First-principles data

Be$_3$SrO$_4$ (space group P$\bar{6}$2c, no. 190) was studied in HSE06 with spin-orbit coupling where it matters, averaged at 300 K, over all directions, where its mean hole mass in HSE06 equals 1.90 mₑ. AuSr$_2$Sb (space group Fm$\bar{3}$m, no. 225) was studied in HSE06 with spin-orbit coupling where it matters, averaged at 300 K, over all directions, where its mean hole mass in HSE06 equals 0.16 mₑ. Within HSE06 with spin-orbit coupling where it matters, averaged at 300 K, over all directions, ordered Cd$_{0.5}$Zn$_{0.5}$Te (space group I$\bar{4}$2d, no. 122) is found to have a mean hole mass in HSE06 of 0.49 mₑ. Within HSE06 with spin-orbit coupling where it matters, averaged at 300 K, over all directions, Pb$_2$Se$_5$ (space group P1, no. 1) is found to have a mean hole mass in HSE06 of 0.47 mₑ. Within HSE06 with spin-orbit coupling where it matters, averaged at 300 K, over all directions, half-Heusler SnAuSc is found to have a mean hole mass in HSE06 of 0.47 mₑ. Within HSE06 with spin-orbit coupling where it matters, averaged at 300 K, over all directions, InMg$_2$AgS$_4$ (space group Pmn2$_1$, no. 31) (carriers: holes) is found to have a mean hole mass in HSE06 of 1.57 mₑ. Within HSE06 with spin-orbit coupling where it matters, averaged at 300 K, over all directions, IrSb$_2$ (space group P2$_1$/c, no. 14) is found to have a mean hole mass in HSE06 of 0.32 mₑ. Within HSE06 with spin-orbit coupling where it matters, averaged at 300 K, over all directions, AgGa2AsSe2 (space group I-4m2) is found to have a mean hole mass in HSE06 of 0.41 mₑ. InMg$_2$CuSe$_4$ (space group Pmn2$_1$, no. 31) (carriers: holes) was studied in HSE06 with spin-orbit coupling where it matters, averaged at 300 K, over all directions, where its mean hole mass in HSE06 equals 1.44 mₑ. Within HSE06 with spin-orbit coupling where it matters, averaged at 300 K, over all directions, BeGeAsP (space group I212121) is found to have a mean hole mass in HSE06 of 0.37 mₑ. Within HSE06 with spin-orbit coupling where it matters, averaged at 300 K, over all directions, CdZn2Se3 (space group Cc) is found to have a mean hole mass in HSE06 of 0.68 mₑ. Within HSE06 with spin-orbit coupling where it matters, averaged at 300 K, over all directions, silver tetrathiophosphate (space group Pmn2$_1$, no. 31) is found to have a mean hole mass in HSE06 of 0.99 mₑ. Ag$_2$SrGeS$_4$ (space group I222, no. 23) was studied in HSE06 with spin-orbit coupling where it matters, averaged at 300 K, over all directions, where its mean hole mass in HSE06 equals 0.43 mₑ. Within HSE06 with spin-orbit coupling where it matters, averaged at 300 K, over all directions, strontium metaborate (space group Pbcn, no. 60) is found to have a mean hole mass in HSE06 of 3.20 mₑ. SnGa$_4$Sb$_2$Te (space group I$\bar{4}$, no. 82) (carriers: holes) was studied in HSE06 with spin-orbit coupling where it matters, averaged at 300 K, over all directions, where its mean hole mass in HSE06 equals 0.23 mₑ. HgZn2Se3 (space group Cc) was studied in HSE06 with spin-orbit coupling where it matters, averaged at 300 K, over all directions, where its mean hole mass in HSE06 equals 0.63 mₑ. Cu2CdGeTe3Se (space group Cm) was studied in HSE06 with spin-orbit coupling where it matters, averaged at 300 K, over all directions, where its mean hole mass in HSE06 equals 0.44 mₑ. HgAg$_2$GeTe$_3$S (space group Cm, no. 8) was studied in HSE06 with spin-orbit coupling where it matters, averaged at 300 K, over all directions, where its mean hole mass in HSE06 equals 0.32 mₑ. Within HSE06 with spin-orbit coupling where it matters, averaged at 300 K, over all directions, CdSiP2 (space group I-42d) is found to have a mean hole mass in HSE06 of 0.45 mₑ. When it is measured, the hole mass is 0.7 m_e (chalcopyrite). SnZnCu$_2$Te$_2$Se$_2$ (space group C2, no. 5) was studied in HSE06 with spin-orbit coupling where it matters, averaged at 300 K, over all directions, where its mean hole mass in HSE06 equals 0.55 mₑ. Tl2Te3 (space group C2/c) (carriers: holes) was studied in HSE06 with spin-orbit coupling where it matters, averaged at 300 K, over all directions, where its mean hole mass in HSE06 equals 0.46 mₑ. AgAsS2 (space group R-3) was studied in HSE06 with spin-orbit coupling where it matters, averaged at 300 K, over all directions, where its mean hole mass in HSE06 equals 1.85 mₑ. Within HSE06 with spin-orbit coupling where it matters, averaged at 300 K, over all directions, Al$_4$CdSb$_4$S (space group R3m, no. 160) is found to have a mean hole mass in HSE06 of 0.30 mₑ. Within HSE06 with spin-orbit coupling where it matters, averaged at 300 K, over all directions, diamond-cubic Ge (space group Fd-3m) is found to have a mean hole mass in HSE06 of 0.26 mₑ. When Ge (Fd-3m) is measured, the hole mass is 0.28 m_e (298 K).